| Formula | Space group | System | Functional | Ionisation energy [eV] |
|---|---|---|---|---|
| trigonal HfSn₂Se₆ | P3̄1m, No. 162 | two-dimensional crystal, 1-layer-thick film | HSE06+D3 | 6.72 |
| orthorhombic Cs₂HgClBr₃(100) surface | Immm, No. 71 | 5.4 Å slab | HSE06 hybrid DFT | 6.12 |
| orthorhombic GaAlNP(110) surface | Pmc2₁, No. 26 | 9.1 Å slab | DFT (PBEsol) | 5.33 |
| monoclinic GaAl₃N₂P₂(010) surface | Cm, No. 8 | 3.5 Å slab | DFT (PBEsol) | 5.66 |
| monoclinic ScBi₃O₆(010) surface | P2₁/c, No. 14 | 9.2 Å slab | r2SCAN+rVV10 | 5.57 |
| rhombohedral InAl₃P₃Sb(112̄0) surface | R3m, No. 160 | 6.1 Å slab | DFT (PBEsol) | 5.15 |
| avogadrite (KBF4) | Pnma | (100) surface, 13.0 Å film | DFT (PBEsol) | 8.02 |
| monoclinic CdC₄N₂H₄Cl₂(100) surface | C2/m, No. 12 | 17.3 Å slab | HSE06 hybrid DFT | 7.33 |
| hexagonal RbZnP(112̄0) surface | P6₃/mmc, No. 194 | 10.1 Å slab | DFT-LDA | 3.62 |
| triclinic CaSb₂F₁₂ | P1̄, No. 2 | two-dimensional crystal, 2L | r2SCAN+rVV10 | 11.30 |
| FrAuSe | Cmcm | (100) surface, 3.6 Å film | r2SCAN meta-GGA | 3.91 |
| Rb2K2CdP2 | R-3m | (11-20) surface, 8.7 Å film | r2SCAN+D3(BJ) | 2.77 |
| orthorhombic LaSeCl(100) surface | Pnma, No. 62 | 11.3 Å slab | DFT (PBEsol) | 5.70 |
| monoclinic La₂CrO₆(001) surface | C2/c, No. 15 | 16.0 Å slab | DFT (PBEsol) | 5.09 |
| hexagonal PbCdSe₂(101̄0) surface | P6₃mc, No. 186 | 11.0 Å slab | rev-vdW-DF2 | 5.49 |
| trigonal YCuSe₂(112̄0) surface | P3m1, No. 156 | 8.1 Å slab | AM05 | 4.61 |